Calculated properties

Crystal  Symmetry  System  Theory  Theoretical largest spacing between adjacent energy levels near the Fermi level [eV]  Theoretical energy gap between occupied and unoccupied states [eV]  M_tot per cell [Bohr magnetons]  Maximum site-projected spin moment [Bohr magnetons]
ordered BiSeCl₀.₅I₀.₅  #156  tellurium-on-iodine substitution (Te_I), 1 in 4  HSE06+D3(BJ)  0.777  0.239  1  0.283